DFT results

Task: estimate the DFT (PBE) result for D0a TaNi3 (+1.5% uniaxial strain along [001]).
Answer: longest Ta bond length in the first coordination shell 2.671 Å and ⟨ε⊥⟩ -0.454 %